When CaO3 (space group P-42_1m) is calculated with r²SCAN+rVV10, the crystallographic density Dx is 3.46 g/cm^3, the formation energy with respect to competing phases is 159 meV atom⁻¹ and the atomization energy per atom is 4.22 eV/atom.
Experiment gives CuTe (Pmmn) a density of 7.1 g/cm³ (vulcanite, calculated from X-ray cell). We ran vdW-DF-cx on vulcanite (CuTe) and found that its crystallographic density Dx is 7.24 g/cm^3, its formation energy with respect to competing phases is -3 meV atom⁻¹ and its total density of states (TDOS) at EF is 0.37 per eV per atom.
We ran r²SCAN+rVV10 on Ag2CdSiTe3Se (space group Cm) and found that its crystallographic density Dx is 5.77 g/cm^3, its formation energy with respect to competing phases is 41 meV atom⁻¹ and its atomization energy per atom is 3.07 eV/atom.
We ran DFT (r2SCAN) on BaGeSe2 (space group Pbcm) and found that its crystallographic density Dx is 4.78 g/cm^3, its formation energy with respect to competing phases is 117 meV atom⁻¹ and its atomization energy per atom is 4.02 eV/atom.
When Sr2BeSb2 (space group Ibam) is calculated with r²SCAN+rVV10, the crystallographic density Dx is 4.78 g/cm^3 and the atomization energy per atom is 3.60 eV/atom.
When Ir2FeGa (space group Fm-3m) is calculated with DFT (r2SCAN), the crystallographic density Dx is 15.47 g/cm^3, the formation energy with respect to competing phases is -23 meV atom⁻¹, the atomization energy per atom is 5.79 eV/atom and the total density of states (TDOS) at EF is 0.52 per eV per atom.
When UNi4As2 (space group P4_2/mnm) (treated as non-magnetic) is calculated with DFT (r2SCAN), the crystallographic density Dx is 10.73 g/cm^3, the atomization energy per atom is 4.67 eV/atom and the total density of states (TDOS) at EF is 1.372 per eV per atom.
When Na2LiNbSi4O12 (space group P2_1) is calculated with DFT (r2SCAN), the crystallographic density Dx is 3.22 g/cm^3, the formation energy with respect to competing phases is 32 meV atom⁻¹ and the atomization energy per atom is 5.96 eV/atom.
When Na3LiMo6Se8 (space group P1) is calculated with DFT (r2SCAN), the crystallographic density Dx is 5.81 g/cm^3, the formation energy with respect to competing phases is 14 meV atom⁻¹ and the atomization energy per atom is 4.13 eV/atom.
We ran r²SCAN+rVV10 on Th3Sc3Zr4Pt7Au3Pb7Sn3 (space group R3m) and found that its crystallographic density Dx is 11.60 g/cm^3, its formation energy with respect to competing phases is 31 meV atom⁻¹ and its atomization energy per atom is 5.63 eV/atom.
We ran DFT (r2SCAN) on LiCuAl2S4 (space group P21) and found that its crystallographic density Dx is 2.76 g/cm^3, its formation energy with respect to competing phases is 8 meV atom⁻¹ and its atomization energy per atom is 4.27 eV/atom.
We ran r²SCAN+rVV10 on Ba2N (space group Fd-3m) and found that its crystallographic density Dx is 4.80 g/cm^3, its formation energy with respect to competing phases is 46 meV atom⁻¹, its atomization energy per atom is 3.67 eV/atom and its total density of states (TDOS) at EF is 0.08 per eV per atom.
When WSi2N4 (space group P6_3/mmc) is calculated with DFT (r2SCAN), the crystallographic density Dx is 6.71 g/cm^3, the formation energy with respect to competing phases is -74 meV atom⁻¹ and the atomization energy per atom is 6.32 eV/atom.
We ran DFT (r2SCAN) on Sc6(CN2)3N4 (space group C2/m) and found that its crystallographic density Dx is 3.29 g/cm^3, its formation energy with respect to competing phases is 74 meV atom⁻¹ and its atomization energy per atom is 6.34 eV/atom.
When monoclinic La2SiO5 is calculated with DFT (r2SCAN), the crystallographic density Dx is 5.46 g/cm^3, the formation energy with respect to competing phases is -35 meV atom⁻¹ and the atomization energy per atom is 6.95 eV/atom.
We ran DFT-PBEsol on wadeite-type K2HfSi3O9 and found that its crystallographic density Dx is 3.81 g/cm^3 and its formation energy with respect to competing phases is -10 meV atom⁻¹.
When Zr3Ni6Al2 (space group Im-3m) is calculated with DFT (r2SCAN), the crystallographic density Dx is 7.25 g/cm^3, the formation energy with respect to competing phases is 13 meV atom⁻¹, the atomization energy per atom is 5.30 eV/atom and the total density of states (TDOS) at EF is 0.76 per eV per atom.
We ran r²SCAN+rVV10 on KAlSi (space group P4/nmm) and found that its crystallographic density Dx is 2.13 g/cm^3, its atomization energy per atom is 3.32 eV/atom and its total density of states (TDOS) at EF is 0.145 per eV per atom.
We ran DFT (r2SCAN) on Ba6Ca2Bi3AsSe2 (space group C2) and found that its crystallographic density Dx is 5.44 g/cm^3, its formation energy with respect to competing phases is 61 meV atom⁻¹ and its atomization energy per atom is 3.73 eV/atom.
When Ta4SiC3 (space group P6_3/mmc) is calculated with DFT (r2SCAN), the crystallographic density Dx is 13.20 g/cm^3, the formation energy with respect to competing phases is 50 meV atom⁻¹, the atomization energy per atom is 8.03 eV/atom and the total density of states (TDOS) at EF is 0.44 per eV per atom.
We ran DFT (r2SCAN) on Hf6Os5Au2 (space group I4/mmm) and found that its crystallographic density Dx is 17.78 g/cm^3, its atomization energy per atom is 7.28 eV/atom and its total density of states (TDOS) at EF is 0.196 per eV per atom.
We ran r²SCAN+rVV10 on Pt2ZnAl (space group P4/mmm) and found that its crystallographic density Dx is 14.22 g/cm^3, its formation energy with respect to competing phases is 39 meV atom⁻¹, its atomization energy per atom is 5.25 eV/atom and its total density of states (TDOS) at EF is 0.21 per eV per atom.
We ran DFT (r2SCAN) on NaSrZnSiC6 (space group P-3m1) and found that its crystallographic density Dx is 3.27 g/cm^3, its formation energy with respect to competing phases is 24 meV atom⁻¹, its atomization energy per atom is 5.61 eV/atom and its total density of states (TDOS) at EF is 0.18 per eV per atom.
We ran DFT (r2SCAN) on Ca2Sb2O7 (space group Fd-3m) and found that its crystallographic density Dx is 5.23 g/cm^3, its formation energy with respect to competing phases is 27 meV atom⁻¹ and its atomization energy per atom is 4.98 eV/atom.